| compound | space group | method | calculated electronic band gap [eV] |
|---|---|---|---|
| RbCdAs3O6 | Ama2, No. 40 | DFT (r2SCAN) | 2.95 |